r²SCAN gives La8AgCu2(010) [C2/m] (7.7 Å film) an E_vac − E_F of 2.9 eV.

PBEsol predicts that V5MnRu6(010) [Cmmm] (12.6 Å film) (remark: not the ground state) has an E_vac − E_F of 4.9 eV.